First-principles data

r²SCAN predicts that the (111) surface of Sc3Tl [Pm-3m] has an adsorption energy of whole NH3 in r2SCAN of -0.77 eV.
r²SCAN gives the (010) surface of Y5SnSe5 [C2/m] an adsorption energy of whole NH3 in r2SCAN of -1.09 eV.
r²SCAN predicts that the (010) surface of Rb2MnTe2 [Ibam] has an adsorption energy of whole NH3 in r2SCAN of -0.41 eV.
r²SCAN predicts that TiAs(10-10) [P63/mmc] has an adsorption energy of whole NH3 in r2SCAN of -1.12 eV.
r²SCAN predicts that CaAg2Bi2(001) [P4/nmm] has an adsorption energy of whole NH3 in r2SCAN of -0.37 eV.
r²SCAN gives Sc5Ge2(20-1) [C2/c] an adsorption energy of whole NH3 in r2SCAN of -1.31 eV.
r²SCAN predicts that YScZn(010) [Pnma] has an adsorption energy of whole NH3 in r2SCAN of -1.01 eV.
r²SCAN predicts that Hf2Zr3In3(001) [Immm] has an adsorption energy of whole NH3 in r2SCAN of -1.17 eV.